Calculated properties

compound & case & functional & remark & result \\
\hline
the first transition state in the aqueous oxidation of the Si-H bond of SiH2(CH3)-H (a cluster model of hydrogen-rich SiC or SiCO) by peracetic acid & 3 further explicit waters, etchant at 1 mol/L, multistep oxidation; at this point: Si-O forms & ωB97M-V/SMD//B3LYP-D4 & - & Si(central)–H(leaving) Wiberg index 0.93; net atomic charge of the silicon centre from intrinsic atomic orbitals 0.84 e; intrinsic atomic orbital (IAO) charge of the departing hydrogen -0.17 e; Si-O Wiberg bond order (forming bond) 0.14 \\
first transition state in the aqueous cleavage of the Si-H bond of Si(OSiH3)(SiH3)2-H (a cluster model of silicon's native oxide) by water (helped by H3PO4) & 3 further explicit waters, etchant at 1 mol/L, associative path; at this point: Si-O forms & ωB97M-V/SMD//B3LYP-D4 & - & Si(central)–H(leaving) Wiberg index 0.82; net atomic charge of the silicon centre from intrinsic atomic orbitals 0.72 e; intrinsic atomic orbital (IAO) charge of the departing hydrogen -0.21 e; Si-O Wiberg bond order (forming bond) 0.41 \\
the transition state in the aqueous cleavage of the Si-H bond of Si-H at a corner of a ten-atom cage cut from silicon and capped with H, as on a (111) face (a cluster model of silicon) by HF2⁻ with NH4⁺ & 3 further explicit waters, etchant at 1 mol/L, its parts already together, direct path with no adduct; at this point: Si-F forms, Si-H breaks and H transfer & ωB97M-V/SMD//B3LYP-D4 & - & Si(central)–H(leaving) Wiberg index 0.39; net atomic charge of the silicon centre from intrinsic atomic orbitals 0.53 e; intrinsic atomic orbital (IAO) charge of the departing hydrogen -0.27 e; Si-F Wiberg bond order (forming bond) 0.48 \\
second transition state in the aqueous oxidation of the Si-H bond of Si(OSiH3)2(SiH3)-H (a cluster model of silicon's native oxide) by peracetic acid with HF & 3 further explicit waters, etchant at 1 mol/L, its parts already together, multistep oxidation; at this point: H-O forms, Si-H breaks, O-O breaks and 2 H transfers & ωB97M-V/SMD//B3LYP-D4 & - & Si(central)–H(leaving) Wiberg index 0.59; net atomic charge of the silicon centre from intrinsic atomic orbitals 1.27 e; intrinsic atomic orbital (IAO) charge of the departing hydrogen -0.21 e \\
second transition state in the aqueous oxidation of the Si-H bond of Si(SiH3)3-H (a cluster model of silicon) by HO2⁻ & 1 further explicit water, etchant at 1 mol/L, multistep oxidation; at this point: H-O forms, Si-H breaks and O-O breaks & ωB97M-V/SMD//B3LYP-D4 & probably too high, as this functional overestimates saddles with a long O-O bond & Si(central)–H(leaving) Wiberg index 0.56; net atomic charge of the silicon centre from intrinsic atomic orbitals 0.42 e; intrinsic atomic orbital (IAO) charge of the departing hydrogen -0.10 e \\